DFT results

| compound | symmetry | method | remark | magnetic moment [μB per atom] |
|---|---|---|---|---|
| Hg₅S₁₂Zn₇ | #4 | r²SCANh | - | 0.00 |
| Cu₃GeO₄ | #160 | r²SCAN | the magnetic order is undecided | 0.12 |